Computed values

Within HSE06 on r²SCAN geometries, a Zn atom (bonded to 5 O; 3.86 Å from the defect) at an O vacancy (charge 0; the missing O was bonded to 1 In and 3 Zn; nearest metals In at 1.5 Å, Zn at 1.7 Å, Zn at 2.4 Å, Zn at 2.4 Å and In at 3.4 Å) in a-In-Zn-O (cation ratio In:Zn = 1:1) (remark: such values missed their lab check; a learned potential made the glass) is found to have a ⁶⁷Zn quadrupole coupling C_Q (eQV_zz/h) of 21.6 MHz. Tc substituting for Hf in baddeleyite-type HfO2 (spin-polarized, total moment 0 μB at charge state +3 and 1 μB at charge state +2) was studied in HSE (remark: such values missed their lab check), where its full width at half maximum of the emission band at 0 K for electron capture at charge +3 equals 0.51 eV. Within HSE, H_i in low-density a-InGaZnO₄ (ρ = 4.75 g/cm³) (sample #1, 168 atoms) (remark: a learned potential made the glass; not checked against measurements; the RPA puts such levels lower in energy) is found to have a level depth EC − ε(+1/-1) with each charge at its own most stable site (charge -1 limited to the hydride form) of -0.44 eV and a (+1/-1) charge transition level below the conduction band minimum, between the most stable site of each charge state of -0.16 eV. an isolated I⁰–Bi⁰ atom pair (lowest electronic state found, relative to the separated-atom limit) was studied in scalar-relativistic r²SCAN (remark: not checked against measurements), where its potential energy of interaction with the atoms 0.4 Å apart equals 9323.7 eV, its potential energy of interaction with the atoms 0.45 Å apart equals 6570.8 eV, its potential energy of interaction with the atoms 0.5 Å apart equals 4793.3 eV, its potential energy of interaction with the atoms 0.6 Å apart equals 2698.7 eV, its potential energy of interaction with the atoms 0.7 Å apart equals 1580.8 eV and its potential energy of interaction with the atoms 0.8 Å apart equals 974.4 eV.